First-principles data

* Pd5As (space group C2/m), (001) surface, ending in 2 Pd over Pd and, on the other side, ending in Pd over As: DFT (r2SCAN) surface energy averaged over both terminations 1.41 J/m², mean tensile surface stress averaged over in-plane directions 0.6 N/m
* Nd3Au3Bi4 (space group I-43d), (110) surface, ending in NdAu over Bi and, on the other side, ending in 2 Bi over NdAu: r2SCAN+rVV10 surface energy averaged over both terminations 1.08 J/m², mean tensile surface stress averaged over in-plane directions 1.0 N/m
* Au4SnSb3 (space group Pm-3m), (100) surface, ending in Au2Sb2 over Au2SnSb and, on the other side, ending in Au2SnSb over Au2Sb2: DFT (r2SCAN) surface energy averaged over both terminations 0.45 J/m², mean tensile surface stress averaged over in-plane directions 0.9 N/m
* ordered GeTe0.5Se0.5 (space group Pm), (001) facet, outermost layer Te, subsurface Ge and, on the other side, outermost layer Ge, subsurface Se: r2SCAN+rVV10 surface energy averaged over both terminations 0.34 J/m², mean tensile surface stress averaged over in-plane directions 0.0 N/m
* AgInSeS (space group Cc), (110) surface, ending in Ag over Se and, on the other side, ending in Se over In: r2SCAN+rVV10 surface energy averaged over both terminations 0.49 J/m², mean tensile surface stress averaged over in-plane directions 0.2 N/m
* PtCu2Zn (space group P4/mmm), (100) surface, ending in PtCu over CuZn and, on the other side, ending in CuZn over PtCu: DFT (r2SCAN) surface energy averaged over both terminations 1.86 J/m², mean tensile surface stress averaged over in-plane directions 1.7 N/m
* YCu4In intermetallic (space group F-43m), (100) facet, outermost layer Y, subsurface 2 Cu and, on the other side, outermost layer 2 Cu, subsurface In: DFT (r2SCAN) surface energy averaged over both terminations 1.62 J/m², mean tensile surface stress averaged over in-plane directions 2.4 N/m
* scandium palladium silicide Sc5Pd4Si6 (space group Immm), (011) facet, outermost layer Pd, subsurface Si and, on the other side, outermost layer ScSi, subsurface Sc: DFT (r2SCAN) surface energy averaged over both terminations 1.56 J/m², mean tensile surface stress averaged over in-plane directions 0.9 N/m
* zinc manganese telluride Zn4MnTe5 (space group Cm), (30-2) facet, outermost layer Zn4MnTe5, subsurface Zn4MnTe5: r2SCAN+rVV10 surface energy averaged over both terminations 0.46 J/m², mean tensile surface stress averaged over in-plane directions 0.3 N/m
* YPtIn intermetallic (space group P-62m), (0001) facet, outermost layer Pt2In3, subsurface Y3Pt and, on the other side, outermost layer Y3Pt, subsurface Pt2In3: DFT (r2SCAN) surface energy averaged over both terminations 1.39 J/m², mean tensile surface stress averaged over in-plane directions 1.1 N/m
* LaPtGa2Al intermetallic (space group Imm2), (001) facet, outermost layer La, subsurface Ga and, on the other side, outermost layer Pt, subsurface GaAl: DFT (r2SCAN) surface energy averaged over both terminations 1.49 J/m², mean tensile surface stress averaged over in-plane directions 0.5 N/m
* C14 NbFe2, (0001) facet, outermost layer Nb, subsurface Fe and, on the other side, outermost layer 3 Fe, subsurface Nb: DFT (r2SCAN) surface energy averaged over both terminations 2.66 J/m², mean tensile surface stress averaged over in-plane directions 1.4 N/m
* half-Heusler LiAlSi, (311) facet, outermost layer half a plane of Si, subsurface Al and, on the other side, outermost layer half a plane of Si, subsurface Li: DFT (r2SCAN) surface energy averaged over both terminations 1.31 J/m², mean tensile surface stress averaged over in-plane directions 1.0 N/m
* Cu3Zn (space group Pm-3m), (110) surface, ending in CuZn over 2 Cu and, on the other side, ending in 2 Cu over CuZn: DFT (r2SCAN) surface energy averaged over both terminations 1.68 J/m², mean tensile surface stress averaged over in-plane directions 1.1 N/m
* ordered ZnTe0.2Se0.8 (space group I-4m2), (001) facet, outermost layer half a plane of Zn, subsurface Se, Zn, Se, Zn, Se, Zn and Se and, on the other side, outermost layer half a plane of Zn, subsurface Te: DFT (r2SCAN) surface energy averaged over both terminations 0.54 J/m², mean tensile surface stress averaged over in-plane directions -0.3 N/m
* cubic double perovskite strontium ferromolybdate, (331) facet, outermost layer 2 O (out of SrO3), subsurface SrO (out of SrO3) and Mo and, on the other side, outermost layer 2 O (out of SrO3), subsurface Fe, SrO (out of SrO3) and Mo: DFT (r2SCAN) surface energy averaged over both terminations 1.16 J/m², mean tensile surface stress averaged over in-plane directions 0.0 N/m